Relaxed structures from a DFT study of the reaction N-H* + TiI4 → N-TiI3* + HI (first ligand exchange) on TiN(111), with a full layer of NH in the places of the next N

They can include metastable forms and reference structures, such as a clean host or a free molecule. Learned potentials proposed many of the starting structures, and made any amorphous part.

A slab (H12I4N48O12Ti49), relaxed in r2SCAN+rVV10 with the first 48 atoms held:
125
Lattice="10.3475 0 0 -5.1737 8.9612 0 0 0 30" pbc="T T F"
O 1.725 0 6
O 6.898 0 6
O -0.862 1.494 6
O 4.311 1.494 6
O 1.725 2.987 6
O 6.898 2.987 6
O -0.862 4.481 6
O 4.311 4.481 6
O -3.449 5.974 6
O 1.725 5.974 6
O -0.862 7.468 6
O 4.312 7.468 6
Ti 3.449 0 6.95
Ti 8.623 0 6.95
Ti 0.862 1.494 6.95
Ti 6.036 1.494 6.95
Ti -1.725 2.987 6.95
Ti 3.449 2.987 6.95
Ti 0.862 4.481 6.95
Ti 6.036 4.481 6.95
Ti -1.725 5.974 6.95
Ti 3.449 5.974 6.95
Ti -4.311 7.468 6.95
Ti 0.862 7.468 6.95
N 0 0 8.169
N 5.174 0 8.169
N 2.587 1.494 8.169
N 7.761 1.494 8.169
N 0 2.987 8.169
N 5.174 2.987 8.169
N -2.587 4.481 8.169
N 2.587 4.481 8.169
N 0 5.974 8.169
N 5.174 5.974 8.169
N -2.587 7.468 8.169
N 2.587 7.468 8.169
Ti 1.725 0 9.389
Ti 6.898 0 9.389
Ti -0.862 1.494 9.389
Ti 4.311 1.494 9.389
Ti 1.725 2.987 9.389
Ti 6.898 2.987 9.389
Ti -0.862 4.481 9.389
Ti 4.311 4.481 9.389
Ti -3.449 5.974 9.389
Ti 1.725 5.974 9.389
Ti -0.862 7.468 9.389
Ti 4.312 7.468 9.389
N 3.449 0 10.61
N 8.624 0.001 10.609
N 0.863 1.495 10.61
N 6.037 1.493 10.61
N -1.724 2.988 10.611
N 3.45 2.987 10.61
N 0.862 4.481 10.61
N 6.036 4.481 10.609
N -1.725 5.975 10.61
N 3.449 5.975 10.61
N -4.311 7.469 10.61
N 0.862 7.468 10.61
Ti 0.001 0.003 11.829
Ti 5.173 0.001 11.832
Ti 2.589 1.493 11.831
Ti 7.761 1.495 11.831
Ti 0 2.987 11.833
Ti 5.177 2.987 11.829
Ti -2.586 4.482 11.831
Ti 2.587 4.482 11.83
Ti -0.002 5.975 11.831
Ti 5.175 5.974 11.828
Ti -2.586 7.47 11.832
Ti 2.588 7.47 11.829
N 6.898 0.002 13.05
N 1.723 2.987 13.049
N 4.312 4.481 13.047
N -3.448 5.974 13.049
N 1.725 5.975 13.047
N 4.311 7.468 13.046
N 1.726 0.001 13.052
N -0.863 1.494 13.052
N 4.311 1.493 13.051
N 6.899 2.987 13.052
N -0.863 4.48 13.052
N -0.863 7.469 13.053
Ti 8.625 0.003 14.289
Ti 0.865 1.493 14.295
Ti 6.034 1.495 14.295
Ti -1.725 2.989 14.295
Ti 3.449 2.989 14.284
Ti 0.863 4.483 14.292
Ti 6.034 4.482 14.29
Ti -1.724 5.976 14.294
Ti 3.449 5.977 14.294
Ti -4.312 7.469 14.285
Ti 0.864 7.468 14.285
Ti -1.723 8.96 14.299
N 0 0 15.346
N 5.173 2.989 15.346
N 2.584 4.484 15.342
N 0.002 5.975 15.346
N 5.173 5.971 15.343
N 2.591 7.47 15.343
N 5.177 0 15.356
N 2.587 1.496 15.355
N 7.761 1.493 15.355
N 0.002 2.989 15.355
N 7.759 4.482 15.355
N -2.589 7.467 15.355
H 2.595 1.523 16.371
H 7.759 1.475 16.371
H 0.016 2.995 16.37
H 5.143 3.016 16.363
H 2.605 4.466 16.36
H 7.743 4.49 16.37
H 0.038 5.988 16.363
H 5.18 5.997 16.36
H -2.615 7.459 16.372
H 2.567 7.465 16.361
H 0.024 8.943 16.372
H 5.164 8.921 16.362
I 3.655 3.535 18.853
I 1.218 7.021 18.853
I 5.455 7.387 18.853
Ti 3.443 5.981 19.725
I 3.443 5.982 22.275

A slab (H12I4N48O12Ti49, net moment 0.8 μB), relaxed in r2SCAN+rVV10 with the first 48 atoms held:
125
Lattice="10.3475 0 0 -5.1737 8.9612 0 0 0 30" pbc="T T F"
O 1.725 0 6
O 6.898 0 6
O -0.862 1.494 6
O 4.311 1.494 6
O 1.725 2.987 6
O 6.898 2.987 6
O -0.862 4.481 6
O 4.311 4.481 6
O -3.449 5.974 6
O 1.725 5.974 6
O -0.862 7.468 6
O 4.312 7.468 6
Ti 3.449 0 6.95
Ti 8.623 0 6.95
Ti 0.862 1.494 6.95
Ti 6.036 1.494 6.95
Ti -1.725 2.987 6.95
Ti 3.449 2.987 6.95
Ti 0.862 4.481 6.95
Ti 6.036 4.481 6.95
Ti -1.725 5.974 6.95
Ti 3.449 5.974 6.95
Ti -4.311 7.468 6.95
Ti 0.862 7.468 6.95
N 0 0 8.169
N 5.174 0 8.169
N 2.587 1.494 8.169
N 7.761 1.494 8.169
N 0 2.987 8.169
N 5.174 2.987 8.169
N -2.587 4.481 8.169
N 2.587 4.481 8.169
N 0 5.974 8.169
N 5.174 5.974 8.169
N -2.587 7.468 8.169
N 2.587 7.468 8.169
Ti 1.725 0 9.389
Ti 6.898 0 9.389
Ti -0.862 1.494 9.389
Ti 4.311 1.494 9.389
Ti 1.725 2.987 9.389
Ti 6.898 2.987 9.389
Ti -0.862 4.481 9.389
Ti 4.311 4.481 9.389
Ti -3.449 5.974 9.389
Ti 1.725 5.974 9.389
Ti -0.862 7.468 9.389
Ti 4.312 7.468 9.389
N 3.449 0 10.61
N 8.624 0.001 10.61
N 0.863 1.495 10.61
N 6.037 1.493 10.611
N -1.724 2.988 10.612
N 3.45 2.986 10.61
N 0.862 4.481 10.611
N 6.037 4.48 10.609
N -1.725 5.974 10.61
N 3.449 5.975 10.609
N -4.311 7.469 10.61
N 0.862 7.468 10.609
Ti 0.001 0.005 11.83
Ti 5.173 0.001 11.831
Ti 2.587 1.493 11.831
Ti 7.761 1.493 11.832
Ti 0.001 2.987 11.833
Ti 5.179 2.988 11.829
Ti -2.588 4.482 11.832
Ti 2.587 4.482 11.826
Ti -0.002 5.974 11.83
Ti 5.175 5.974 11.826
Ti -2.584 7.47 11.831
Ti 2.588 7.47 11.826
N 6.899 0.003 13.049
N 1.723 2.987 13.048
N 4.312 4.483 13.045
N -3.447 5.973 13.049
N 1.726 5.974 13.045
N 4.311 7.467 13.045
N 1.726 0.001 13.052
N -0.862 1.494 13.053
N 4.312 1.492 13.05
N 6.899 2.987 13.053
N -0.863 4.481 13.052
N -0.864 7.469 13.052
Ti 3.45 -0.001 14.304
Ti 8.625 0.002 14.295
Ti 0.863 1.491 14.3
Ti 6.033 1.497 14.3
Ti -1.724 2.989 14.296
Ti 3.448 2.989 14.279
Ti 0.864 4.483 14.294
Ti 6.034 4.482 14.295
Ti -1.721 5.976 14.301
Ti 3.45 5.976 14.298
Ti -4.311 7.467 14.281
Ti 0.865 7.47 14.28
N 5.173 2.989 15.343
N 2.584 4.485 15.339
N 0.003 5.975 15.343
N 5.173 5.971 15.339
N 2.592 7.47 15.34
N -5.174 8.96 15.344
N 5.177 -0.001 15.354
N 2.588 1.497 15.353
N 7.761 1.493 15.356
N 0.003 2.989 15.355
N -2.589 4.483 15.355
N -2.589 7.466 15.355
H 2.601 1.542 16.369
H 7.758 1.473 16.371
H 0.024 3 16.371
H 5.119 3.024 16.36
H 2.616 4.452 16.358
H 7.738 4.49 16.371
H 0.062 6.001 16.36
H 5.182 6.015 16.359
H -2.628 7.459 16.371
H 2.551 7.452 16.359
H 0.031 8.93 16.37
H 5.169 8.9 16.361
I 3.623 3.453 18.767
I 1.204 7.019 18.796
I 5.463 7.351 18.798
Ti 3.431 5.924 19.691
I 3.443 5.779 22.247

A slab (H12I4N48O12Ti49), relaxed in r2SCAN+rVV10 with the first 48 atoms held:
125
Lattice="10.3475 0 0 -5.1737 8.9612 0 0 0 30" pbc="T T F"
O 1.725 0 6
O 6.898 0 6
O -0.862 1.494 6
O 4.311 1.494 6
O 1.725 2.987 6
O 6.898 2.987 6
O -0.862 4.481 6
O 4.311 4.481 6
O -3.449 5.974 6
O 1.725 5.974 6
O -0.862 7.468 6
O 4.312 7.468 6
Ti 3.449 0 6.95
Ti 8.623 0 6.95
Ti 0.862 1.494 6.95
Ti 6.036 1.494 6.95
Ti -1.725 2.987 6.95
Ti 3.449 2.987 6.95
Ti 0.862 4.481 6.95
Ti 6.036 4.481 6.95
Ti -1.725 5.974 6.95
Ti 3.449 5.974 6.95
Ti -4.311 7.468 6.95
Ti 0.862 7.468 6.95
N 0 0 8.169
N 5.174 0 8.169
N 2.587 1.494 8.169
N 7.761 1.494 8.169
N 0 2.987 8.169
N 5.174 2.987 8.169
N -2.587 4.481 8.169
N 2.587 4.481 8.169
N 0 5.974 8.169
N 5.174 5.974 8.169
N -2.587 7.468 8.169
N 2.587 7.468 8.169
Ti 1.725 0 9.389
Ti 6.898 0 9.389
Ti -0.862 1.494 9.389
Ti 4.311 1.494 9.389
Ti 1.725 2.987 9.389
Ti 6.898 2.987 9.389
Ti -0.862 4.481 9.389
Ti 4.311 4.481 9.389
Ti -3.449 5.974 9.389
Ti 1.725 5.974 9.389
Ti -0.862 7.468 9.389
Ti 4.312 7.468 9.389
N 3.449 0.001 10.61
N 8.624 0.001 10.609
N 0.863 1.495 10.61
N 6.037 1.494 10.61
N -1.724 2.988 10.61
N 3.45 2.987 10.611
N 0.862 4.481 10.61
N 6.036 4.481 10.61
N -1.725 5.975 10.61
N 3.449 5.974 10.61
N -4.311 7.469 10.61
N 0.862 7.468 10.609
Ti 0.001 0.003 11.83
Ti 5.173 0.002 11.831
Ti 2.588 1.494 11.832
Ti 7.762 1.495 11.83
Ti 0.001 2.987 11.833
Ti 5.176 2.987 11.83
Ti -2.586 4.482 11.831
Ti 2.587 4.481 11.831
Ti -0.001 5.976 11.829
Ti 5.175 5.973 11.829
Ti -2.587 7.469 11.832
Ti 2.588 7.47 11.829
N 6.898 0.002 13.048
N 4.312 4.48 13.049
N 1.725 5.975 13.047
N 4.311 7.468 13.046
N 1.725 0.001 13.053
N -0.862 1.493 13.052
N 4.311 1.494 13.052
N 1.724 2.986 13.052
N 6.899 2.987 13.051
N -0.863 4.48 13.051
N -3.448 5.974 13.05
N -0.863 7.469 13.051
Ti 3.451 0 14.295
Ti 8.623 0.003 14.286
Ti 0.863 1.494 14.297
Ti 6.036 1.494 14.293
Ti -1.724 2.988 14.294
Ti 3.449 2.99 14.293
Ti 0.863 4.482 14.287
Ti 6.035 4.484 14.291
Ti -1.723 5.975 14.293
Ti 3.448 5.977 14.29
Ti -4.312 7.469 14.289
Ti 0.864 7.467 14.287
N 5.175 0 15.347
N 2.588 4.483 15.346
N 0.001 5.977 15.345
N 5.174 5.975 15.336
N 2.588 7.467 15.346
N 2.587 1.495 15.356
N 7.76 1.493 15.35
N 0 2.99 15.353
N 5.174 2.989 15.354
N -2.587 4.481 15.355
N -2.588 7.468 15.354
N 5.172 8.959 15.354
H 2.59 1.502 16.372
H 7.76 1.458 16.367
H 0.014 3.014 16.369
H 5.174 2.995 16.37
H -2.588 4.483 16.371
H 2.565 4.503 16.364
H 0.033 5.967 16.362
H 5.14 5.988 16.354
H -2.595 7.463 16.37
H 2.579 7.497 16.363
H 0.035 8.938 16.364
H 5.151 8.933 16.37
I 6.705 0.013 18.823
I 0.96 4.755 18.841
I 4.881 6.4 18.999
Ti 2.415 6.711 19.761
I 2.299 6.737 22.309

A slab (H12I4N48O12Ti49, net moment 0.8 μB), relaxed in r2SCAN+rVV10 with the first 48 atoms held:
125
Lattice="10.3475 0 0 -5.1737 8.9612 0 0 0 30" pbc="T T F"
O 1.725 0 6
O 6.898 0 6
O -0.862 1.494 6
O 4.311 1.494 6
O 1.725 2.987 6
O 6.898 2.987 6
O -0.862 4.481 6
O 4.311 4.481 6
O -3.449 5.974 6
O 1.725 5.974 6
O -0.862 7.468 6
O 4.312 7.468 6
Ti 3.449 0 6.95
Ti 8.623 0 6.95
Ti 0.862 1.494 6.95
Ti 6.036 1.494 6.95
Ti -1.725 2.987 6.95
Ti 3.449 2.987 6.95
Ti 0.862 4.481 6.95
Ti 6.036 4.481 6.95
Ti -1.725 5.974 6.95
Ti 3.449 5.974 6.95
Ti -4.311 7.468 6.95
Ti 0.862 7.468 6.95
N 0 0 8.169
N 5.174 0 8.169
N 2.587 1.494 8.169
N 7.761 1.494 8.169
N 0 2.987 8.169
N 5.174 2.987 8.169
N -2.587 4.481 8.169
N 2.587 4.481 8.169
N 0 5.974 8.169
N 5.174 5.974 8.169
N -2.587 7.468 8.169
N 2.587 7.468 8.169
Ti 1.725 0 9.389
Ti 6.898 0 9.389
Ti -0.862 1.494 9.389
Ti 4.311 1.494 9.389
Ti 1.725 2.987 9.389
Ti 6.898 2.987 9.389
Ti -0.862 4.481 9.389
Ti 4.311 4.481 9.389
Ti -3.449 5.974 9.389
Ti 1.725 5.974 9.389
Ti -0.862 7.468 9.389
Ti 4.312 7.468 9.389
N 3.449 0.001 10.611
N 8.623 0.001 10.61
N 0.863 1.495 10.612
N 6.036 1.494 10.61
N -1.724 2.988 10.61
N 3.45 2.987 10.611
N 0.863 4.481 10.61
N 6.037 4.48 10.611
N -1.725 5.975 10.611
N 3.45 5.974 10.609
N -4.311 7.469 10.61
N 0.862 7.468 10.61
Ti 0.001 0.004 11.83
Ti 5.173 0.002 11.83
Ti 2.588 1.495 11.834
Ti 7.762 1.497 11.83
Ti 0.001 2.99 11.833
Ti 5.175 2.986 11.833
Ti -2.585 4.482 11.833
Ti 2.589 4.481 11.829
Ti -0.001 5.975 11.828
Ti 5.174 5.975 11.829
Ti -2.586 7.469 11.833
Ti 2.588 7.468 11.825
N 6.899 0 13.044
N 1.725 5.975 13.044
N 4.311 7.468 13.044
N 1.725 0.002 13.051
N -0.862 1.495 13.052
N 4.311 1.494 13.052
N 1.725 2.987 13.052
N 6.9 2.989 13.052
N -0.863 4.481 13.052
N 4.313 4.48 13.05
N -3.448 5.974 13.05
N -0.863 7.468 13.051
Ti 3.453 0.002 14.3
Ti 8.623 -0.001 14.29
Ti 0.861 1.492 14.3
Ti 6.036 1.496 14.289
Ti 3.448 2.992 14.299
Ti 8.623 2.985 14.3
Ti 0.863 4.481 14.287
Ti 6.036 4.485 14.298
Ti -1.72 5.976 14.299
Ti 3.45 5.975 14.29
Ti -4.31 7.468 14.286
Ti 0.863 7.469 14.29
N 5.176 0 15.342
N 7.76 1.492 15.345
N 2.589 4.484 15.342
N 0.002 5.976 15.343
N 5.173 5.976 15.34
N 2.587 7.467 15.346
N 5.173 8.96 15.345
N 2.587 1.495 15.358
N 0.002 2.99 15.354
N 5.175 2.987 15.354
N -2.586 4.482 15.357
N -2.589 7.468 15.354
H 7.732 1.442 16.362
H 2.59 1.499 16.374
H 0.013 3.009 16.371
H 5.183 2.984 16.37
H -2.584 4.491 16.373
H 2.561 4.534 16.36
H 0.06 5.974 16.361
H 5.144 6.029 16.359
H -2.609 7.467 16.37
H 2.59 7.469 16.365
H 5.148 8.91 16.362
H 0.064 8.957 16.361
I 6.52 0.544 18.811
I 1.322 5.222 18.768
I 5.037 7.387 18.81
Ti 2.564 7.351 19.723
I 2.469 7.214 22.277

A slab (H12I4N48O12Ti49), relaxed in r2SCAN+rVV10 with the first 48 atoms held:
125
Lattice="10.3475 0 0 -5.1737 8.9612 0 0 0 30" pbc="T T F"
O 1.725 0 6
O 6.898 0 6
O -0.862 1.494 6
O 4.311 1.494 6
O 1.725 2.987 6
O 6.898 2.987 6
O -0.862 4.481 6
O 4.311 4.481 6
O -3.449 5.974 6
O 1.725 5.974 6
O -0.862 7.468 6
O 4.312 7.468 6
Ti 3.449 0 6.95
Ti 8.623 0 6.95
Ti 0.862 1.494 6.95
Ti 6.036 1.494 6.95
Ti -1.725 2.987 6.95
Ti 3.449 2.987 6.95
Ti 0.862 4.481 6.95
Ti 6.036 4.481 6.95
Ti -1.725 5.974 6.95
Ti 3.449 5.974 6.95
Ti -4.311 7.468 6.95
Ti 0.862 7.468 6.95
N 0 0 8.169
N 5.174 0 8.169
N 2.587 1.494 8.169
N 7.761 1.494 8.169
N 0 2.987 8.169
N 5.174 2.987 8.169
N -2.587 4.481 8.169
N 2.587 4.481 8.169
N 0 5.974 8.169
N 5.174 5.974 8.169
N -2.587 7.468 8.169
N 2.587 7.468 8.169
Ti 1.725 0 9.389
Ti 6.898 0 9.389
Ti -0.862 1.494 9.389
Ti 4.311 1.494 9.389
Ti 1.725 2.987 9.389
Ti 6.898 2.987 9.389
Ti -0.862 4.481 9.389
Ti 4.311 4.481 9.389
Ti -3.449 5.974 9.389
Ti 1.725 5.974 9.389
Ti -0.862 7.468 9.389
Ti 4.312 7.468 9.389
N 3.445 0 10.608
N 8.618 0.001 10.61
N 0.864 1.49 10.608
N 6.034 1.499 10.612
N -1.719 2.988 10.608
N 3.45 2.988 10.611
N 0.868 4.481 10.612
N 6.039 4.48 10.613
N -1.721 5.971 10.61
N 3.447 5.976 10.614
N 0.861 7.472 10.607
N 6.033 7.463 10.61
Ti 5.165 0.006 11.826
Ti 2.589 1.497 11.84
Ti 7.758 1.505 11.823
Ti 0.01 2.981 11.827
Ti 5.166 2.996 11.837
Ti -2.577 4.474 11.839
Ti 2.597 4.478 11.841
Ti 0.01 5.978 11.823
Ti 5.171 5.967 11.841
Ti -2.591 7.461 11.816
Ti 2.577 7.473 11.84
Ti 5.169 8.954 11.815
N 6.888 0.012 13.048
N 4.301 1.498 13.048
N 9.479 1.492 13.044
N 1.733 2.98 13.049
N -0.847 4.478 13.049
N -3.444 5.973 13.047
N -0.861 7.463 13.045
N 4.308 7.471 13.047
N -3.451 8.957 13.039
N 6.893 2.992 13.053
N 4.308 4.476 13.074
N 1.731 5.973 13.054
Ti 6.037 1.472 14.242
Ti 0.844 4.471 14.243
Ti 8.623 0.004 14.302
Ti 0.862 1.5 14.287
Ti 3.433 2.958 14.301
Ti 8.615 2.992 14.314
Ti 6.036 4.5 14.286
Ti -1.725 5.974 14.301
Ti 3.464 5.988 14.288
Ti -4.308 7.476 14.28
Ti 0.869 7.461 14.314
Ti -1.718 8.96 14.288
N 5.175 0 15.317
N 10.344 0.001 15.347
N 2.574 1.47 15.347
N -0.001 2.988 15.317
N -2.579 4.481 15.321
N 5.184 5.993 15.344
N -2.586 7.465 15.348
N 2.582 7.477 15.32
N 7.741 1.505 15.355
N 0.019 5.962 15.355
N 5.102 3.076 15.524
N 2.698 4.462 15.525
H 5.614 2.523 16.231
H 1.963 4.631 16.23
H 5.148 0.07 16.342
H 0.07 2.997 16.343
H 7.673 4.48 16.349
H 2.629 7.397 16.348
H 0.003 0.001 16.366
H 2.53 1.394 16.366
H 7.747 1.468 16.373
H -0.015 5.953 16.373
H 5.271 6.133 16.354
H -2.589 7.469 16.367
Ti 3.955 3.866 17.17
I 4.617 1.381 18.407
I 1.494 3.153 18.406
I 6.41 4.56 18.409
I 3.283 6.329 18.411

A slab (H12I4N48O12Ti49), relaxed in r2SCAN+rVV10 with the first 48 atoms held:
125
Lattice="10.3475 0 0 -5.1737 8.9612 0 0 0 30" pbc="T T F"
O 1.725 0 6
O 6.898 0 6
O -0.862 1.494 6
O 4.312 1.494 6
O 1.725 2.987 6
O 6.898 2.987 6
O -0.862 4.481 6
O 4.312 4.481 6
O -3.449 5.974 6
O 1.725 5.974 6
O -0.862 7.468 6
O 4.312 7.468 6
Ti 3.449 0 6.95
Ti 8.623 0 6.95
Ti 0.862 1.494 6.95
Ti 6.036 1.494 6.95
Ti -1.725 2.987 6.95
Ti 3.449 2.987 6.95
Ti 0.862 4.481 6.95
Ti 6.036 4.481 6.95
Ti -1.725 5.974 6.95
Ti 3.449 5.974 6.95
Ti -4.312 7.468 6.95
Ti 0.862 7.468 6.95
N 0 0 8.17
N 5.174 0 8.17
N 2.587 1.494 8.17
N 7.761 1.494 8.17
N 0 2.987 8.17
N 5.174 2.987 8.17
N -2.587 4.481 8.17
N 2.587 4.481 8.17
N 0 5.974 8.17
N 5.174 5.974 8.17
N -2.587 7.468 8.17
N 2.587 7.468 8.17
Ti 1.725 0 9.389
Ti 6.898 0 9.389
Ti -0.862 1.494 9.389
Ti 4.312 1.494 9.389
Ti 1.725 2.987 9.389
Ti 6.898 2.987 9.389
Ti -0.862 4.481 9.389
Ti 4.312 4.481 9.389
Ti -3.449 5.974 9.389
Ti 1.725 5.974 9.389
Ti -0.862 7.468 9.389
Ti 4.312 7.468 9.389
N 3.45 0 10.61
N 8.623 0.001 10.61
N 0.863 1.494 10.609
N 6.036 1.493 10.611
N -1.725 2.988 10.61
N 3.45 2.988 10.609
N 0.863 4.482 10.611
N 6.036 4.481 10.611
N -1.724 5.974 10.61
N 3.45 5.976 10.61
N -4.311 7.468 10.612
N 0.864 7.468 10.611
Ti 0 0.001 11.831
Ti 5.175 0 11.833
Ti 2.589 1.493 11.828
Ti 7.76 1.495 11.832
Ti -0.001 2.988 11.828
Ti 5.175 2.988 11.831
Ti -2.587 4.482 11.832
Ti 2.588 4.482 11.829
Ti 0.001 5.976 11.832
Ti 5.176 5.976 11.833
Ti -2.585 7.468 11.833
Ti 2.589 7.471 11.833
N 4.313 1.494 13.048
N 9.484 1.493 13.049
N 1.725 2.988 13.044
N -0.863 4.481 13.049
N 4.313 4.481 13.049
N 1.724 5.976 13.048
N -3.449 8.96 13.049
N 6.899 0 13.053
N 6.899 2.988 13.052
N -3.449 5.975 13.054
N -0.862 7.468 13.053
N 4.312 7.469 13.053
Ti 3.449 0.004 14.29
Ti 8.625 0 14.296
Ti 0.865 1.496 14.285
Ti 6.038 1.496 14.294
Ti -1.721 2.988 14.289
Ti 3.45 2.988 14.286
Ti 0.863 4.481 14.287
Ti 6.037 4.481 14.296
Ti -1.724 5.977 14.294
Ti 3.448 5.974 14.288
Ti -4.313 7.47 14.296
Ti 0.861 7.469 14.296
N 0.001 0.002 15.349
N 2.584 1.495 15.342
N 0.003 2.991 15.342
N 5.173 2.988 15.349
N 2.589 4.478 15.341
N 0.001 5.974 15.349
N 5.172 0.003 15.355
N 7.764 1.495 15.355
N -2.584 4.48 15.355
N 5.172 5.973 15.355
N -2.587 7.471 15.355
N 2.587 7.465 15.354
H 5.156 0.014 16.371
H 0.018 0.05 16.365
H 2.6 1.508 16.359
H 7.779 1.506 16.371
H 0.006 2.969 16.359
H 5.126 2.978 16.365
H -2.571 4.466 16.37
H 2.572 4.486 16.359
H 0.031 5.937 16.365
H 5.153 5.97 16.37
H 2.588 7.445 16.37
H -2.579 7.488 16.371
I -0.282 1.577 18.848
I 3.962 1.953 18.846
I 1.512 5.439 18.846
Ti 1.732 2.99 19.709
I 1.735 2.99 22.26

A slab (H12I4N48O12Ti49, net moment 0.8 μB), relaxed in r2SCAN+rVV10 with the first 48 atoms held:
125
Lattice="10.3475 0 0 -5.1737 8.9612 0 0 0 30" pbc="T T F"
O 1.725 0 6
O 6.898 0 6
O -0.862 1.494 6
O 4.312 1.494 6
O 1.725 2.987 6
O 6.898 2.987 6
O -0.862 4.481 6
O 4.312 4.481 6
O -3.449 5.974 6
O 1.725 5.974 6
O -0.862 7.468 6
O 4.312 7.468 6
Ti 3.449 0 6.95
Ti 8.623 0 6.95
Ti 0.862 1.494 6.95
Ti 6.036 1.494 6.95
Ti -1.725 2.987 6.95
Ti 3.449 2.987 6.95
Ti 0.862 4.481 6.95
Ti 6.036 4.481 6.95
Ti -1.725 5.974 6.95
Ti 3.449 5.974 6.95
Ti -4.312 7.468 6.95
Ti 0.862 7.468 6.95
N 0 0 8.17
N 5.174 0 8.17
N 2.587 1.494 8.17
N 7.761 1.494 8.17
N 0 2.987 8.17
N 5.174 2.987 8.17
N -2.587 4.481 8.17
N 2.587 4.481 8.17
N 0 5.974 8.17
N 5.174 5.974 8.17
N -2.587 7.468 8.17
N 2.587 7.468 8.17
Ti 1.725 0 9.389
Ti 6.898 0 9.389
Ti -0.862 1.494 9.389
Ti 4.312 1.494 9.389
Ti 1.725 2.987 9.389
Ti 6.898 2.987 9.389
Ti -0.862 4.481 9.389
Ti 4.312 4.481 9.389
Ti -3.449 5.974 9.389
Ti 1.725 5.974 9.389
Ti -0.862 7.468 9.389
Ti 4.312 7.468 9.389
N 3.45 -0.001 10.611
N 8.623 0.001 10.61
N 0.863 1.494 10.609
N 6.036 1.494 10.611
N -1.726 2.988 10.611
N 3.45 2.987 10.609
N 0.863 4.482 10.61
N 6.036 4.482 10.61
N -1.724 5.974 10.611
N 3.451 5.976 10.611
N -4.311 7.468 10.611
N 0.863 7.468 10.61
Ti 0 0.001 11.83
Ti 2.588 1.494 11.825
Ti 7.76 1.494 11.832
Ti 0 2.988 11.826
Ti 5.176 2.99 11.83
Ti -2.589 4.482 11.832
Ti 2.589 4.482 11.826
Ti 0.001 5.977 11.831
Ti 5.177 5.976 11.833
Ti -2.586 7.467 11.833
Ti 2.588 7.472 11.832
Ti 0.002 8.96 11.831
N 4.313 1.494 13.046
N 9.484 1.493 13.047
N 1.725 2.988 13.043
N -0.863 4.482 13.048
N 4.313 4.482 13.048
N 1.725 5.976 13.047
N -3.449 8.96 13.048
N 6.899 0.001 13.054
N 6.899 2.987 13.052
N -3.448 5.975 13.056
N -0.862 7.468 13.053
N 4.312 7.468 13.052
Ti 3.45 0.004 14.29
Ti 8.626 0 14.299
Ti 0.866 1.496 14.286
Ti 6.039 1.496 14.298
Ti -1.719 2.988 14.29
Ti 3.45 2.989 14.286
Ti 0.863 4.481 14.288
Ti 6.037 4.48 14.3
Ti -1.724 5.977 14.299
Ti 3.447 5.973 14.29
Ti -4.313 7.47 14.3
Ti 0.861 7.469 14.298
N 0.002 0.003 15.347
N 2.584 1.495 15.337
N 0.004 2.991 15.338
N 5.174 2.988 15.347
N 2.589 4.478 15.336
N 0.001 5.974 15.348
N 5.172 0.004 15.354
N 7.766 1.496 15.354
N -2.584 4.48 15.355
N 5.172 5.973 15.354
N -2.586 7.472 15.355
N 2.587 7.465 15.353
H 5.148 0.022 16.37
H 0.014 0.069 16.364
H 2.615 1.508 16.356
H 7.788 1.506 16.371
H 0.006 2.957 16.357
H 5.11 2.966 16.364
H -2.571 4.456 16.371
H 2.56 4.492 16.356
H 0.047 5.931 16.364
H 5.147 5.969 16.37
H 2.58 7.436 16.37
H -2.574 7.498 16.371
I -0.306 1.583 18.791
I 3.998 1.864 18.763
I 1.558 5.428 18.793
Ti 1.767 2.952 19.68
I 1.899 2.887 22.236
